DFT results

Calculations on the reaction AlI2* + F* + HI(g) → AlI3* + HF(g) at a top Al atom (originally bonded to 3 F and 3 O) on fluorinated α-phase Al$_2$O$_3$(0001) with 10.2 F per square nanometre (1.37 nm² supercell with the surface rebuilt) with r2SCAN+rVV10 (remark: not checked against measurements; a state may be metastable; the starting site has a lower form; the surface has many rebuilt forms, and lower ones may exist) yield a reaction energy of the ligand's uptake of 1.53 eV.